2H-phase MoS2 (P63/mmc) with 2% Nb-for-Mo substitution (dopant concentration 3.7×10²⁰ cm⁻³), layered crystal in bulk form, ordered neutral dopants, lattice vectors from the r2SCAN+rVV10-relaxed undoped crystal / r²SCAN on r²SCAN+rVV10 geometries (remark: the same calculation in HSE06 missed its lab check) / change from spin-orbit coupling in the optical effective mass (undoped host with as many holes in rigid bands) 0.0 %
ZnO (P63mc) with H on 2.08% of the O sites (8.8×10²⁰ cm⁻³), periodic array of neutral dopants, at the undoped r2SCAN lattice, site symmetry 3m / r2SCAN (remark: the same calculation in HSE06 missed its lab check; another form is close in energy, and other methods may prefer it) / change from spin-orbit coupling in the optical effective mass (undoped host with as many electrons in rigid bands) 0.0 %
3C-SiC (F-43m) with Bi on 6.25% of the Si sites (3.0×10²¹ cm⁻³), periodic array of neutral dopants, at the undoped r2SCAN lattice / r2SCAN (remark: the same calculation in HSE06 missed its lab check) / change from spin-orbit coupling in the optical effective mass (undoped host with as many electrons in rigid bands) 0.0 %
Bi-doped Si (Fd-3m, 7.7×10²⁰ cm⁻³, 1.56 at.% substitutional Bi), regularly spaced neutral dopants, constrained to the pristine r2SCAN cell / r2SCAN (remark: the same calculation in HSE06 missed its lab check) / change from spin-orbit coupling in the optical effective mass (undoped host with as many electrons in rigid bands) 0.0 %
cubic SiC (3C, F-43m) with 3.7% of the silicon atoms replaced by boron (1.8×10²¹ cm⁻³), regularly spaced neutral dopants, constrained to the pristine r2SCAN cell / r2SCAN (remark: the same calculation in HSE06 missed its lab check) / change from spin-orbit coupling in the optical effective mass (undoped host with as many holes in rigid bands) 0.0 %
bulk SiGe (F-43m) in which 3.12% of the silicon sites are occupied by phosphorus (impurity density 7.3×10²⁰ cm⁻³), periodically doped ordered alloy, neutral impurities, r2SCAN cell parameters from before doping / r2SCAN (remark: the same calculation in HSE06 missed its lab check) / change from spin-orbit coupling in the optical effective mass (undoped host with as many electrons in rigid bands) 0.0 %
P63mc phase of ZnO incorporating 2.6×10²¹ Y atoms per cm³ in place of 6.25% of its Zn atoms, regularly spaced neutral dopants, constrained to the pristine r2SCAN cell / r2SCAN (remark: the same calculation in HSE06 missed its lab check) / change from spin-orbit coupling in the optical effective mass (undoped host with as many electrons in rigid bands) 0.0 %
InAs (F-43m) with Ge on 3.12% of the As sites (5.6×10²⁰ cm⁻³), periodic array of neutral dopants, at the undoped r2SCAN+rVV10 lattice / r2SCAN (remark: the same calculation in HSE06 missed its lab check) / change from spin-orbit coupling in the optical effective mass (undoped host with as many holes in rigid bands) 24 %
Si3Ge (P-4m2) with Te on 2.08% of the Si sites (7.5×10²⁰ cm⁻³), ordered alloy, periodic array of neutral dopants, site beside 2 Si and 2 Ge, at the undoped r2SCAN lattice, site symmetry mm2 / r2SCAN (remark: the same calculation in HSE06 missed its lab check; another form is close in energy, and other methods may prefer it) / change from spin-orbit coupling in the optical effective mass (undoped host with as many electrons in rigid bands) 0.0 %
Ga-doped Si (Fd-3m, 2.3×10²⁰ cm⁻³, 0.463 at.% substitutional Ga), regularly spaced neutral dopants, constrained to the pristine r2SCAN cell / r2SCAN (remark: the same calculation in HSE06 missed its lab check) / change from spin-orbit coupling in the optical effective mass (undoped host with as many holes in rigid bands) 5 %
bulk SiGe (F-43m) in which 3.7% of the silicon sites are occupied by boron (impurity density 8.7×10²⁰ cm⁻³), periodically doped ordered alloy, neutral impurities, r2SCAN cell parameters from before doping / r2SCAN (remark: the same calculation in HSE06 missed its lab check) / change from spin-orbit coupling in the optical effective mass (undoped host with as many holes in rigid bands) 8 %
bulk InP (F-43m) in which 3.7% of the indium sites are occupied by cadmium (impurity density 7.3×10²⁰ cm⁻³), periodic dopants (q = 0), undoped r2SCAN+rVV10 cell / r2SCAN (remark: the same calculation in HSE06 missed its lab check) / change from spin-orbit coupling in the optical effective mass (undoped host with as many holes in rigid bands) 7 %
heavily Zr-doped ZnO (P6₃mc) at a doping level of 5.9×10²⁰ cm⁻³ (1.39% of Zn replaced), regularly spaced neutral dopants, constrained to the pristine r2SCAN cell / r2SCAN (remark: the same calculation in HSE06 missed its lab check) / change from spin-orbit coupling in the optical effective mass (undoped host with as many electrons in rigid bands) 0.0 %
arsenic-doped Si3Ge (P-4m2) containing 1.9×10²⁰ cm⁻³ of substitutional As_Ge (1.56% of that sublattice), periodically doped ordered alloy, neutral impurities, r2SCAN cell parameters from before doping / r2SCAN (remark: the same calculation in HSE06 missed its lab check) / change from spin-orbit coupling in the optical effective mass (undoped host with as many electrons in rigid bands) 0.0 %
2H-MoS2 (P63/mmc) with P on 1% of the S sites (3.7×10²⁰ cm⁻³), bulk layered crystal, periodic array of neutral dopants, at the undoped r2SCAN+rVV10 lattice / r²SCAN on r²SCAN+rVV10 geometries (remark: the same calculation in HSE06 missed its lab check) / change from spin-orbit coupling in the optical effective mass (undoped host with as many holes in rigid bands) 0.0 %
bulk InP (F-43m) in which Sn substitutes for 6.25% of the In (N_Sn = 1.2×10²¹ cm⁻³), periodic dopants (q = 0), undoped r2SCAN+rVV10 cell / r2SCAN (remark: the same calculation in HSE06 missed its lab check) / change from spin-orbit coupling in the optical effective mass (undoped host with as many electrons in rigid bands) 0.0 %
vanadium-doped 2H-WS2 (P63/mmc) at a doping concentration of 2.3×10²¹ cm⁻³ (12.5% of W sites), layered crystal in bulk form, ordered neutral dopants, lattice vectors from the r2SCAN+rVV10-relaxed undoped crystal / r²SCAN on r²SCAN+rVV10 geometries (remark: the same calculation in HSE06 missed its lab check) / change from spin-orbit coupling in the optical effective mass (undoped host with as many holes in rigid bands) 0.0 %
As-doped Si3Ge (P-4m2, 1.5×10²¹ cm⁻³, 4.17% of Si sites substituted), ordered alloy, periodic array of neutral dopants, site beside 2 Si and 2 Ge, at the undoped r2SCAN lattice, site symmetry mm2 / r2SCAN (remark: the same calculation in HSE06 missed its lab check; another form is close in energy, and other methods may prefer it) / change from spin-orbit coupling in the optical effective mass (undoped host with as many electrons in rigid bands) 0.0 %
cubic SiC (3C, F-43m) with 6.25% of the carbon atoms replaced by arsenic (3.0×10²¹ cm⁻³), regularly spaced neutral dopants, constrained to the pristine r2SCAN cell / r2SCAN (remark: the same calculation in HSE06 missed its lab check) / change from spin-orbit coupling in the optical effective mass (undoped host with as many electrons in rigid bands) 0.0 %
Bi-doped Si3Ge (P-4m2, 1.5×10²¹ cm⁻³, 12.5% of Ge sites substituted), periodically doped ordered alloy, neutral impurities, r2SCAN cell parameters from before doping / r2SCAN (remark: the same calculation in HSE06 missed its lab check) / change from spin-orbit coupling in the optical effective mass (undoped host with as many electrons in rigid bands) 0.0 %
Ti-doped β-Ga2O3 (C2/m, 2.5% of Ga sites substituted, 9.5×10²⁰ cm⁻³), periodic array of neutral dopants, site beside 6 O, at the undoped r2SCAN lattice / r2SCAN (remark: the same calculation in HSE06 missed its lab check; dopant states pin the Fermi level, so the carrier count is an estimate) / change from spin-orbit coupling in the optical effective mass (undoped host with as many electrons in rigid bands) 0.0 %
heavily titanium-doped β-Ga2O3 (C2/m) with dopants occupying 4.17% of the gallium sites (1.6×10²¹ atoms/cm³), periodic array of neutral dopants, site beside 6 O, at the undoped r2SCAN lattice, site symmetry m / r2SCAN (remark: the same calculation in HSE06 missed its lab check; dopant states pin the Fermi level, so the carrier count is an estimate) / change from spin-orbit coupling in the optical effective mass (undoped host with as many electrons in rigid bands) 0.0 %
P63mc phase of GaN incorporating 1.2×10²¹ S atoms per cm³ in place of 2.78% of its N atoms, regularly spaced neutral dopants, constrained to the pristine r2SCAN cell / r2SCAN (remark: the same calculation in HSE06 missed its lab check) / change from spin-orbit coupling in the optical effective mass (undoped host with as many electrons in rigid bands) 0.0 %
antimony-doped Si3Ge (P-4m2) containing 3.8×10²⁰ cm⁻³ of substitutional Sb_Ge (3.12% of that sublattice), periodically doped ordered alloy, neutral impurities, r2SCAN cell parameters from before doping / r2SCAN (remark: the same calculation in HSE06 missed its lab check) / change from spin-orbit coupling in the optical effective mass (undoped host with as many electrons in rigid bands) 0.0 %
2H-phase WSe2 (P63/mmc) with 1.56% P-for-Se substitution (dopant concentration 5.0×10²⁰ cm⁻³), layered crystal in bulk form, ordered neutral dopants, lattice vectors from the r2SCAN+rVV10-relaxed undoped crystal / r²SCAN on r²SCAN+rVV10 geometries (remark: the same calculation in HSE06 missed its lab check) / change from spin-orbit coupling in the optical effective mass (undoped host with as many holes in rigid bands) -17 %
Fd-3m silicon host with tellurium impurities at 3.12% occupancy of the Si site (1.5×10²¹ cm⁻³), regularly spaced neutral dopants, constrained to the pristine r2SCAN cell / r2SCAN (remark: the same calculation in HSE06 missed its lab check) / change from spin-orbit coupling in the optical effective mass (undoped host with as many electrons in rigid bands) 0.0 %
Si (Fd-3m) with Sb on 3.12% of the Si sites (1.5×10²¹ cm⁻³), periodic array of neutral dopants, at the undoped r2SCAN lattice / r2SCAN (remark: the same calculation in HSE06 missed its lab check) / change from spin-orbit coupling in the optical effective mass (undoped host with as many electrons in rigid bands) 0.0 %
In-site-doped In2O3 (Ia-3) with [Sn]/([Sn] + [In]) = 1.56% (4.8×10²⁰ cm⁻³), periodic array of neutral dopants, site beside 6 O, at the undoped r2SCAN lattice, site symmetry -3 / r2SCAN (remark: the same calculation in HSE06 missed its lab check; another form is close in energy, and other methods may prefer it) / change from spin-orbit coupling in the optical effective mass (undoped host with as many electrons in rigid bands) 0.0 %
bulk SiGe (F-43m) in which 3.12% of the germanium sites are occupied by phosphorus (impurity density 7.3×10²⁰ cm⁻³), periodically doped ordered alloy, neutral impurities, r2SCAN cell parameters from before doping / r2SCAN (remark: the same calculation in HSE06 missed its lab check) / change from spin-orbit coupling in the optical effective mass (undoped host with as many electrons in rigid bands) 0.0 %
SnO2 (P42/mnm) with W on 6.25% of the Sn sites (1.7×10²¹ cm⁻³), periodic array of neutral dopants, at the undoped r2SCAN lattice / r2SCAN (remark: the same calculation in HSE06 missed its lab check; dopant states pin the Fermi level, so the carrier count is an estimate) / change from spin-orbit coupling in the optical effective mass (undoped host with as many electrons in rigid bands) 0.0 %
P63mc phase of GaN incorporating 2.7×10²¹ Si atoms per cm³ in place of 6.25% of its Ga atoms, regularly spaced neutral dopants, constrained to the pristine r2SCAN cell / r2SCAN (remark: the same calculation in HSE06 missed its lab check) / change from spin-orbit coupling in the optical effective mass (undoped host with as many electrons in rigid bands) 0.0 %
2H-phase WS2 (P63/mmc) with 3.12% Ta-for-W substitution (dopant concentration 5.7×10²⁰ cm⁻³), layered crystal in bulk form, ordered neutral dopants, lattice vectors from the r2SCAN+rVV10-relaxed undoped crystal / r²SCAN on r²SCAN+rVV10 geometries (remark: the same calculation in HSE06 missed its lab check) / change from spin-orbit coupling in the optical effective mass (undoped host with as many holes in rigid bands) 1 %